gaseous AsMe2(tBu), name: (tert-butyl)dimethylarsine | ωB97X-D3(BJ) | length of the shortest bond between central As and ligand C 1.957 Å | longest center-to-ligand As–C distance 1.989 Å | smallest angle subtended at arsenic by two bonded carbon atoms 97 ° | max. bond angle C-As-C 101 °